- Al$_2$MoTi$_3$ (P4/mmm): PET-MAD-S 1.6 (machine-learned potential) average volume per atom 16.1 A^3/atom